Simulation summary

- amorphous SiO2 with one OH group to six Si (modelled as Si36O75H6), reaction Si-OH + NH3 → Si-NH2 + H2O of one molecule with one Si-OH bond, at one 1.62 Å bond picked for a low product, with the attacked Si bonded to 4 O, and the leaving O to 1 H and 1 Si at an angle of 114° to the bond, with the molecule beside it, before it reacts: r²SCAN+rVV10 (remark: the glass is a bond-switching model; other bonds change too) Bader charge on the attacked Si atom 3.24 e, net Bader charge on the departing O -1.49 e, Bader effective charge of the N atom originating from the molecule -1.31 e, Bader effective charge of the H atom that undergoes transfer 0.47 e
- hydrogenated amorphous silicon carbonitride (a-SiCN:H, 39 at.% H, Si36N22C28H54 cell), reaction Si-CH3 + H2 → Si-H + CH4 of one molecule with one Si-CH3 bond, at one 1.85 Å bond picked for a low product, with the attacked Si bonded to 2 N and 2 C, and the leaving C to 3 H and 1 Si at angles of 108°, 110° and 114° to the bond, before the molecule comes: r²SCAN+rVV10 (remark: the glass is a bond-switching model) Bader charge on the attacked Si atom 2.96 e, net Bader charge on the departing C -0.75 e
- organosilicate glass (SiCOH) with CH3/Si = 2/3 (Si27C18O45H54 model), reaction Si-CH3 + H2O → Si-OH + CH4 of one molecule with one Si-CH3 bond, at one 1.84 Å bond picked for a low product, with the attacked Si bonded to 3 O and 1 C, and the leaving C to 3 H and 1 Si at angles of 107°, 112° and 113° to the bond, in the product: r²SCAN+rVV10 (remark: the glass is a bond-switching model) Bader charge on the attacked Si atom 3.26 e, Bader effective charge of the O atom originating from the molecule -1.46 e
- Si52N56H16 supercell representing Si-rich amorphous SiN:H with 13 at% H, reaction Si-N + NH3 → Si-NH2 + H-N of one molecule with one Si-N bond, at one 1.83 Å bond picked for a low product, with the attacked Si bonded to 3 N and 1 Si, and the leaving N to 3 Si at angles of 114° and 125° to the bond, in the product: r²SCAN+rVV10 (remark: the glass is a bond-switching model) Bader charge on the attacked Si atom 2.32 e, net Bader charge on the departing N -1.97 e, Bader effective charge of the N atom originating from the molecule -1.64 e, Bader effective charge of the H atom that undergoes transfer 0.41 e
- OSG (SiCOH) with a Si-CH2-Si to Si-O-Si ratio of 1:3 (Si32C16O48H32 cell), reaction Si-C + HCl → Si-Cl + H-C of one molecule with one Si-C bond, at one 1.9 Å bond picked for a low product, with the attacked Si bonded to 1 O and 3 C, and the leaving C to 2 H and 2 Si at angles of 108°, 109° and 117° to the bond, at the transition state: r²SCAN+rVV10 (remark: the glass is a bond-switching model) Bader charge on the attacked Si atom 2.85 e, net Bader charge on the departing C -1.22 e, Bader effective charge of the Cl atom originating from the molecule -0.61 e, Bader effective charge of the H atom that undergoes transfer 0.25 e
- amorphous SiO2, reaction Si-O + H2O → Si-OH + H-O of one molecule with one Si-O bond, at one 1.62 Å bond picked as typical, with the attacked Si bonded to 4 O, and the leaving O to 2 Si at an angle of 128° to the bond, in the product: r²SCAN+rVV10 (remark: a learned potential made the glass) Bader charge on the attacked Si atom 3.26 e, net Bader charge on the departing O -1.46 e, Bader effective charge of the O atom originating from the molecule -1.47 e, Bader effective charge of the H atom that undergoes transfer 0.66 e
- amorphous silicon oxyfluoride (SiOF) whose F atomic fraction is 7% (represented by Si36F8O68), reaction Si-F + HF → Si-F + HF of one molecule with one Si-F bond, at one 1.58 Å bond picked as typical, with the attacked Si bonded to F at 1.58, O at 1.60, O at 1.61 and O at 1.61 Å, and the leaving F to 1 Si, at the transition state: r²SCAN+rVV10 (remark: the glass is a bond-switching model) Bader charge on the attacked Si atom 3.28 e, net Bader charge on the departing F -0.81 e, Bader effective charge of the F atom originating from the molecule -0.80 e, Bader effective charge of the H atom that undergoes transfer 0.74 e
- hydrogenated amorphous silicon carbide (SiC:H) with 42% H (modelled as Si40C44H60), reaction Si-H + HF → Si-F + H2 of one molecule with one Si-H bond, at one 1.51 Å bond picked as typical, with the attacked Si bonded to 1 H and 3 C, and the leaving H to 1 Si, before the molecule comes: r²SCAN+rVV10 (remark: the glass is a bond-switching model) Bader charge on the attacked Si atom 2.76 e, net Bader charge on the departing H -0.67 e
- borophosphosilicate glass with three B and two P to 14 Si (modelled as Si28B6P4O75), reaction Si-O + H2O → Si-OH + H-O of one molecule with one Si-O bond, at one 1.64 Å bond picked as typical, with the attacked Si bonded to 4 O, and the leaving O to 2 Si at an angle of 128° to the bond, with the molecule beside it, before it reacts: r²SCAN+rVV10 (remark: the glass is a bond-switching model) Bader charge on the attacked Si atom 3.28 e, net Bader charge on the departing O -1.63 e, Bader effective charge of the O atom originating from the molecule -1.26 e, Bader effective charge of the H atom that undergoes transfer 0.64 e
- amorphous Si2N2O, reaction Si-N + H2O → Si-OH + H-N of one molecule with one Si-N bond, at one 1.75 Å bond picked as typical, with the attacked Si bonded to 1 O and 3 N, and the leaving N to 3 Si at angles of 87° and 134° to the bond, in the product: r²SCAN+rVV10 (remark: a learned potential made the glass; other bonds change too; the attacked bond doesn't fully break) Bader charge on the attacked Si atom 3.14 e, net Bader charge on the departing N -1.96 e, Bader effective charge of the O atom originating from the molecule -1.48 e, Bader effective charge of the H atom that undergoes transfer 0.44 e
- methylated silica glass (SiCOH) with equal numbers of methyl groups and Si atoms (simulation cell Si22C22O33H66), reaction Si-CH3 + H2 → Si-H + CH4 of one molecule with one Si-CH3 bond, one representative 1.84 Å Si–C bond, first shell of attacked Si: 3 O + 1 C, of leaving C: 3 H + 1 Si at 111°, 111° and 111° from the bond, values for the reacted structure: r²SCAN+rVV10 (remark: the glass is a bond-switching model) Bader charge on the attacked Si atom 3.13 e, q_Bader(attacking H of the molecule) -0.67 e
- Si32P4O74 supercell representing PSG with Si/P = 8, reaction Si-O + HBr → Si-Br + H-O of one molecule with one Si-O bond, product state for one 1.63 Å Si–O bond chosen for a low-energy transition state, attacked Si bonded to 4 O, leaving O bonded to 2 Si with a bond angle of 126°: r²SCAN+rVV10 (remark: the glass is a bond-switching model; the attacked bond doesn't fully break) Bader charge on the attacked Si atom 3.16 e, net Bader charge on the departing O -1.51 e, Bader effective charge of the Br atom originating from the molecule -0.68 e, Bader effective charge of the H atom that undergoes transfer 0.68 e
- hydrogenated amorphous silicon nitride (SiN:H) with 20% H (modelled as Si44N62H26), reaction Si-N + H2S → Si-SH + H-N of one molecule with one Si-N bond, at one 1.77 Å bond picked as typical, with the attacked Si bonded to 1 H and 3 N, and the leaving N to 3 Si at angles of 106° and 126° to the bond, at the transition state: r²SCAN+rVV10 (remark: the glass is a bond-switching model; other bonds change too; the highest of 2 saddles; a higher saddle may lie on the way) Bader charge on the attacked Si atom 2.92 e, net Bader charge on the departing N -2.07 e, Bader effective charge of the S atom originating from the molecule -0.61 e, Bader effective charge of the H atom that undergoes transfer 0.44 e